Simulation summary

We ran r²SCAN on a Se_Au⁰ center in tetragonal AuCs5O2Se (space group P4/mmm, No. 123) (36-atom supercell, referenced to the pure elements) and found that its defect formation enthalpy ΔHf is 0.26 eV.
We ran MACE-MPA-0 (machine-learned potential) on a V_Sc⁰ center (20-fold site) in monoclinic Ga2Fe7Sc3 (space group C2/m, No. 12) (36-atom supercell, referenced to the pure elements) and found that its defect formation enthalpy ΔHf is 2.82 eV.